Computed values

Crystal; System; Theory; Remark; ¹⁷O QCC (C_Q) [MHz]
amorphous In-Zn oxide (In:Zn = 2:1); "O atom (bonded to 3 In and 1 Zn; 3.17 Å from the defect) at an O vacancy holding one H (charge -1; as H on metal; the missing O was bonded to 2 In and 2 Zn; nearest metals Zn at 2.1 Å, Zn at 2.2 Å, In at 2.5 Å, In at 2.5 Å and In at 3.2 Å)"; LAK on r²SCAN geometries; "such values missed their lab check; a learned potential made the glass; the structure isn't a minimum in HSE06; it may ionize in a larger cell; metals trap two of the electrons, and in HSE06 such forms are almost never as stable as charge +1; includes a lasting rearrangement of the glass"; 2.08
a-In-Ga-O (cation ratio In:Ga = 1:5); "O atom (bonded to 3 Ga; 2.23 Å from the defect) at interstitial H (charge -1; as a hydroxyl; nearest metals Ga at 2.5 Å, In at 2.7 Å, Ga at 2.7 Å, Ga at 2.9 Å and Ga at 2.9 Å)"; LAK on r²SCAN geometries; "such values missed their lab check; a learned potential made the glass; metals trap two of the electrons, and in HSE06 such forms are almost never as stable as charge +1"; 4.04